Simulation summary

Q: What does DFT (r2SCAN) give for a neutral Ar interstitial in HfPt4In (P21/m) (24-atom cell)?
A: The largest shift of a host atom is 1.966 Å.

Q: What does DFT (r2SCAN) give for the (110) surface of beta-ZrBaF6 (12.6 Å thick)?
A: The surface energy is 0.38 J/m².

Q: What does HSE06+D3 give for SnZrS4 (P2_1/m)?
A: The calculated smallest direct gap is 2.282 eV.

Q: What does DFT (r2SCAN) give for Se substituting for As in Cu3AsS4 (Pmn21) (1 in 4)?
A: The substitution energy is 1.67 eV.

Q: What does HSE06+D3(BJ) give for AtCl3 (Cmc2_1) (remark: doubtful: it relaxed to a cell whose proportions differ from the given one's by over 8%)?
A: The shear modulus (Hill average) is 4.04 GPa, the Young's modulus (Hill average) is 10.97 GPa and the Poisson's ratio (Hill average) is 0.356.

Q: What does r²SCAN+SOC give for the (101) surface of Ag4Lu (I4/m) (10.5 Å thick)?
A: The work function is 4.24 eV.

Q: What does hybrid DFT (HSE06) give for the (110) surface of Y3AgZn2 (P4/mmm) (7.5 Å film) (remark: doubtful: it includes the strain energy of another functional's geometry)?
A: The surface energy is 1.14 J/m².

Task: estimate the DFT (r2SCAN) result for the (10-10) surface of Sn4Pb2S3Se3 (P-3m1) (10.8 Å thick).
Answer: ionization energy 4.70 eV